compound & space group & functional & heat of formation [eV atom⁻¹] \\
\hline
intermetallic Zr₂WRh & P4/mmm, No. 123 & rSCAN & -0.38 \\
CsNbCl₆ (cesium niobium chloride) & R3̄m, No. 166 & PBEsol & -1.56 \\
half-Heusler ZrPtSn & - & r²SCAN & -1.16 \\
intermetallic MgPdCuGa & F4̄3m, No. 216 & RPA@r²SCAN & -0.45 \\
PdCl₃F & Cm, No. 8 & PET-MAD-S 1.6 (machine-learned potential) & -0.63 \\
kesterite-type Li₂CuPS₄ & - & LDA & -0.86 \\
intermetallic Mo₂CrMn₃ & R3̄m, No. 166 & MACE-MPA-0 (machine-learned potential) & -0.05 \\
Cs₄AuAgAs₂ (cesium gold silver arsenide) & C2/m, No. 12 & PET-MAD-S 1.6 (machine-learned potential) & -0.55 \\
Pt3Cd & P4/mmm & HSE06 & -0.22 \\
CsNaMgO₂ (cesium sodium magnesium oxide) & C2/c, No. 15 & r²SCAN & -1.91 \\
intermetallic SrMgZn₂ & Amm2, No. 38 & PBEsol & -0.11 \\
Ag₂Na₃H₅ (silver sodium hydride) & C2/m, No. 12 & HSE06 & 0.11 \\